Simulation summary

BaEu(CN2)Br2 (Cm, #8) by r²SCAN -> hole effective mass along a 22 m_e
C14H10Cl2N2 (P2_1/c, #14) by r2SCAN+rVV10 -> hole effective mass along a 1.5 m_e, mh* (∥ b) 25 m_e, hole effective mass perpendicular to the ab plane 43 m_e
AgBO2 (silver metaborate) (C2/c, #15) by r2SCAN+rVV10 -> hole effective mass at 8 degrees from the crystallographic a direction 1.8 m_e, mh* (∥ b) 2.0 m_e, effective hole mass along a direction tilted 8° from the normal to the a–b plane 3.4 m_e
Li2MgNpSe4 (P2/m, #10) by r²SCAN -> mh* (∥ b) 0.53 m_e, effective hole mass 9° away from the [101] direction 4.6 m_e, effective hole mass 9° away from the [10−1] direction 7.2 m_e
Na2TbHoS4 (P2/m, #10) by r²SCAN -> hole effective mass along a 0.78 m_e, mh* (∥ b) 0.80 m_e, hole effective mass perpendicular to the ab plane 2.6 m_e
CsCa2Br5 (Immm) by r2SCAN+rVV10 -> hole effective mass along a 4.0 m_e, mh* (∥ c) 8.8 m_e, mh* (∥ b) 11 m_e
C13H10N4O (P-1, #2) by r2SCAN+rVV10 -> effective hole mass 15° away from the [1−10] direction 6.3 m_e
SrRuSbO6 (P312, #149) by r²SCAN -> ab-plane hole mass 6.2 m_e, mh* (∥ c) 36 m_e
CoVS3 (P21/m) by r2SCAN+rVV10 -> mh* (∥ b) 0.64 m_e, hole band mass in a direction inclined at 11° to [001] 1.8 m_e, hole effective mass at 11 degrees from the direction perpendicular to the bc plane 4.7 m_e
Cs3ScSb2 (Ibam) by r2SCAN+rVV10 -> mh* (∥ c) 0.43 m_e, hole effective mass along a 0.51 m_e, mh* (∥ b) 9.4 m_e
GdBi3O4Br4 (P4mm) by r2SCAN+rVV10 -> ab-plane hole mass 1.3 m_e
V3Cl8 (C2/m) by r2SCAN+U+rVV10 -> mh* (∥ b) 8.3 m_e, hole effective mass along a 8.4 m_e
PBr5 (phosphorus(V) bromide) (Pbcm, #57) by r2SCAN+rVV10 -> mh* (∥ c) 2.5 m_e, mh* (∥ b) 3.0 m_e, hole effective mass along a 3.8 m_e
RbCuSb2Se4·H2O (Pnma, #62) by r²SCAN -> mh* (∥ b) 0.45 m_e, hole effective mass along a 3.2 m_e, mh* (∥ c) 5.3 m_e
SrZnPBr (R-3m, #166) by r2SCAN+rVV10 -> ab-plane hole mass 0.60 m_e
KLiZrSe3 (P2_1/m, #11) by r2SCAN+rVV10 -> effective hole mass mh parallel to [101] 0.38 m_e, mh* (∥ b) 1.1 m_e
CaSc2S4 (Pnma, #62) by r²SCAN -> hole effective mass along a 0.39 m_e, mh* (∥ c) 1.3 m_e, mh* (∥ b) 2.4 m_e
Rb3CaMn2Br9 (P-3m1, #164) by r2SCAN+U+rVV10 -> ab-plane hole mass 2.4 m_e, mh* (∥ c) 6.2 m_e
C32H30N4O4 (P-1, #2) by r2SCAN+rVV10 -> hole effective mass at 6 degrees from the crystallographic a direction 15 m_e
NaSrBO3 (P21/c) by r²SCAN -> hole effective mass along a 2.2 m_e, mh* (∥ b) 2.6 m_e
C14H15N3S (P-1) by r2SCAN+rVV10 -> effective hole mass 14° away from the [01−1] direction 3.8 m_e, effective mass of holes at 22° to the ac-plane normal 23 m_e
NaAgSe (P4/nmm, #129) by r²SCAN -> ab-plane hole mass 0.52 m_e, mh* (∥ c) 1.6 m_e
Sr3CeTh2P6 (C2/m, #12) by r2SCAN+rVV10 -> hole effective mass along a 0.74 m_e, mh* (∥ b) 0.74 m_e, hole effective mass perpendicular to the ab plane 1.1 m_e
C2HCuN4O2 (P2_12_12_1, #19) by r2SCAN+rVV10 -> mh* (∥ b) 5.3 m_e, hole effective mass along a 7.0 m_e, mh* (∥ c) 9.6 m_e
Pt(NH3)4Cl2·4NH3 (P2_1/c, #14) by r2SCAN+rVV10 -> hole effective mass at 4 degrees from the direction perpendicular to the bc plane 38 m_e
CrAsS3 (Pnma) by r2SCAN+rVV10 -> mh* (∥ c) 1.4 m_e, hole effective mass along a 1.7 m_e, mh* (∥ b) 1.7 m_e
CsTl2MgF5 (Immm, #71) by r²SCAN -> hole effective mass along a 2.7 m_e, mh* (∥ c) 4.6 m_e, mh* (∥ b) 14 m_e
Sr3Sn2 (P43212) by r²SCAN -> ab-plane hole mass 1.1 m_e, mh* (∥ c) 1.5 m_e
Y3Mn2Sb3O14 (R-3m, #166) by r2SCAN+U -> ab-plane hole mass 17 m_e, mh* (∥ c) 6.1 m_e
CsTlOsO4 (I-4) by r2SCAN+rVV10 -> ab-plane hole mass 33 m_e, mh* (∥ c) 18 m_e
Tl6TeS2 (P31m, #157) by r2SCAN+rVV10 -> ab-plane hole mass 2.6 m_e, mh* (∥ c) 0.19 m_e
KSrCoBr5 (C2/c, #15) by r2SCAN+U+rVV10 -> hole effective mass at 2 degrees from the direction perpendicular to the bc plane 2.7 m_e, hole band mass in a direction inclined at 2° to [001] 8.2 m_e, mh* (∥ b) 13 m_e